Simulation summary

| Compound | Symmetry | Functional | Remark | Result |
|---|---|---|---|---|
| MoTa3W2 | Cmmm, no. 65 | r2SCAN | - | elastic constant (C44) 62.8 GPa; elastic constant (C55) 62.3 GPa; elastic constant (C66) 95.6 GPa |
| Ba2AgGa7 | P-4m2 | r2SCAN | - | elastic constant (C11) 87.1 GPa; elastic constant (C12) 32.8 GPa; elastic constant (C13) 39.8 GPa; elastic constant (C33) 85.3 GPa; elastic constant (C44) 38.1 GPa; elastic constant (C66) 32.3 GPa |
| InKMo2O8 | Pnma, no. 62 | r2SCAN | elastically unstable | elastic constant (C11) 30.9 GPa; elastic constant (C12) 29.1 GPa; elastic constant (C13) -6.0 GPa; elastic constant (C22) 108 GPa; elastic constant (C23) 16.7 GPa; elastic constant (C33) 39.9 GPa |
| monoclinic ScOF | P21/c | r2SCAN | - | elastic constant (C11) 241 GPa; elastic constant (C12) 105 GPa; elastic constant (C13) 92.0 GPa; elastic constant (C22) 309 GPa; elastic constant (C23) 92.0 GPa; elastic constant (C33) 288 GPa |
| InMg6Sn | P-6m2, no. 187 | r2SCAN | - | elastic constant (C11) 74.0 GPa; elastic constant (C12) 34.8 GPa; elastic constant (C13) 30.9 GPa; elastic constant (C33) 73.5 GPa; elastic constant (C44) 13.0 GPa |
| Al2Ta2Ti5 | C2/m, no. 12 | r2SCAN | - | elastic constant (C11) 179 GPa; elastic constant (C12) 123 GPa; elastic constant (C13) 76.1 GPa; elastic constant (C22) 158 GPa; elastic constant (C23) 118 GPa; elastic constant (C33) 201 GPa |
| Ti5Co4Pt | P4/mmm | r2SCAN | - | elastic constant (C11) 220 GPa; elastic constant (C12) 123 GPa; elastic constant (C13) 146 GPa; elastic constant (C33) 246 GPa; elastic constant (C44) 86.0 GPa; elastic constant (C66) 86.0 GPa |
| AsBaBiO5 | P-1, no. 2 | r2SCAN | - | elastic constant (C44) 27.0 GPa; elastic constant (C55) 28.6 GPa; elastic constant (C66) 30.5 GPa; elastic constant (C14) 2.0 GPa; elastic constant (C15) 8.4 GPa; elastic constant (C16) -6.0 GPa |
| Al3Ir2Sr | Cmcm, no. 63 | r2SCAN | - | elastic constant (C11) 125 GPa; elastic constant (C12) 93.8 GPa; elastic constant (C13) 48.5 GPa; elastic constant (C22) 182 GPa; elastic constant (C23) 86.4 GPa; elastic constant (C33) 291 GPa |
| Mn3Sb4(N2H4)2(OH)2S8 | P-1 | r2SCAN+rVV10 | - | elastic constant (C45) 3.2 GPa; elastic constant (C46) -2.8 GPa; elastic constant (C56) -1.3 GPa |
| Mn2U | Fd-3m, no. 227 | r2SCAN | - | elastic constant (C11) 156 GPa; elastic constant (C12) 24.3 GPa; elastic constant (C44) 66.4 GPa |
| AgLa3Y4 | P4/mmm, no. 123 | r2SCAN | - | elastic constant (C11) 75.6 GPa; elastic constant (C12) 9.9 GPa; elastic constant (C13) 28.1 GPa; elastic constant (C33) 58.5 GPa; elastic constant (C44) 34.2 GPa; elastic constant (C66) 23.3 GPa |
| AgO6UV | P21/c, no. 14 | r2SCAN | - | elastic constant (C46) -5.5 GPa |
| HNaO7P2Zn | P-1, no. 2 | r2SCAN | - | elastic constant (C24) 2.2 GPa; elastic constant (C25) 5.2 GPa; elastic constant (C26) -4.6 GPa; elastic constant (C34) -6.8 GPa; elastic constant (C35) 6.6 GPa; elastic constant (C36) 0.5 GPa |
| Ru5GaAl6 | Immm | r2SCAN | - | elastic constant (C11) 370 GPa; elastic constant (C12) 109 GPa; elastic constant (C13) 112 GPa; elastic constant (C22) 289 GPa; elastic constant (C23) 166 GPa; elastic constant (C33) 344 GPa |
| BrCuH6N2 | C2/c, no. 15 | r2SCAN+rVV10 | - | elastic constant (C44) 3.4 GPa; elastic constant (C55) 10.1 GPa; elastic constant (C66) 6.2 GPa; elastic constant (C15) -10.0 GPa; elastic constant (C25) -0.3 GPa; elastic constant (C35) -1.5 GPa |